Calculated properties

alpha-KHF2 [I4/mcm], (100) surface, 8.4 Å film | LDA (remark: doubtful: it includes the strain energy of another functional's geometry) | surface energy σ 0.37 J/m2
HfPtSi [Pnma], (010) surface, 5.8 Å film | PBE (remark: doubtful: it includes the strain energy of another functional's geometry) | surface energy σ 2.29 J/m2
BaGa4Sn [P3m1], (11-20) surface, 9.5 Å film | PET-OMat-S (machine-learned potential) | surface energy σ 0.39 J/m2
Ge3Si2C [P3m1], (11-20) surface, 5.6 Å film | PET-OMAD-S (machine-learned potential) | surface energy σ 0.85 J/m2
CaSb2Zn2 [#164], (11-20) face, slab thickness = 6.7 Å | MACE-MPA-0 (machine-learned potential) | surface energy σ 0.49 J/m2
PbSi5 [#156], (11-20) face, slab thickness = 4.0 Å | PBEsol | surface energy σ 0.92 J/m2
GeRu2Si [#4], (100) face, slab thickness = 14.4 Å | r2SCAN | surface energy σ 1.94 J/m2
TaNbP2 [P-6m2], (11-20) surface, 10.0 Å film | MACE-MPA-0 (machine-learned potential) | surface energy σ 2.02 J/m2
L12 FePd3 [#221], (111) face, slab thickness = 4.4 Å | PBEsol | surface energy σ 1.74 J/m2
L12 Fe3Pd [Pm-3m], (111) surface, 6.5 Å film | PET-OMat-S (machine-learned potential) | surface energy σ 1.85 J/m2
L10 FeNi, (110) face, slab thickness = 5.2 Å | LDA (remark: doubtful: it includes the strain energy of another functional's geometry) | surface energy σ 3.26 J/m2
Sn3Y [#221], (111) face, slab thickness = 10.6 Å | PET-MAD-S 1.6 (machine-learned potential) | surface energy σ 0.45 J/m2
GeO4Si [#31], (100) face, slab thickness = 8.4 Å | PBE+D3(BJ) (remark: doubtful: it includes the strain energy of another functional's geometry) | surface energy σ 2.32 J/m2
C2MoTi [#166], (11-20) face, slab thickness = 4.5 Å | PBEsol | surface energy σ 3.33 J/m2
C2MnNb [#194], (10-10) face, slab thickness = 7.3 Å | MACE-MPA-0 (machine-learned potential) | surface energy σ 1.21 J/m2
AlN [#216], (110) face, slab thickness = 9.3 Å | MACE-MPA-0 (machine-learned potential) | surface energy σ 2.18 J/m2